Calculated properties

Calculations on SrNi2P2 (I4/mmm) with DFT-r2SCAN yield a density of states within about 0.2 eV of the Fermi energy of 0.595 states/eV per atom, a Drude ħω_p (rms average over x, y and z) of 4.934 eV, an intraband plasma energy for polarisation parallel to the basal plane of 5.611 eV, a bare c-axis plasma frequency ωp,c of 3.173 eV, a directionally averaged resistivity–mean free path product of 10.69 10⁻¹⁶ Ω m² and a ρλ perpendicular to the c-axis of 8.276 10⁻¹⁶ Ω m². Calculations on In5N2AsSb2 (#8) with DFT-PBEsol yield a lowest Γ-point phonon frequency excluding acoustic modes (imaginary reported as negative) of 35.52 1/cm. Calculations on Mn3ZnS2Te2 (#160) with DFT-HSE06 (remark: not the ground state) yield a crystallographic density Dx of 4.276 g cm⁻³, a mean nearest-neighbour (NN) spacing of 2.497 angstrom, a unit-cell edge length a of 4.222 angstrom, a c lattice constant of 41.47 angstrom and an average distance from the Mn site to its 4 nearest neighbors of 2.606 angstrom. With DFT-r2SCAN, we obtain for Ba3La (#25) (with the lattice vectors of Ba3Sr) (remark: doubtful) a mean magnitude of the group velocity on the Fermi surface of 1.796 10⁵ m/s. Calculations on NbIrAgPt (#47) with DFT-HSE06 yield a V/N of 15.7 Å3/atom. Calculations on ordered Cs0.5Na0.5MgBi (#99) with DFT-PBEsol yield a lowest Γ-point phonon frequency excluding acoustic modes (imaginary reported as negative) of 46.37 1/cm, a mean phonon thermal conductivity κph at a temperature of 300 K of 1.607 W/mK, a lattice thermal conductivity perpendicular to the c axis at 300 K of 2.188 W/mK, a c-axis κ_lat at 300 K of 0.443 W/mK and a κl,avg (300 K, no isotope scattering) of 1.617 W/mK. Calculations on NiAgIn4 (#123) with PET-OMat-S (machine-learned potential) yield a V/N of 22.5 Å3/atom. With DFT-r2SCAN, we obtain for Be3Zn3S5Se (P3m1) (-1% biaxial strain in the (0001) plane) a strain energy of 1.928 meV per atom and an average in-plane normal stress (+ tensile, − compressive) of -1.797 GPa.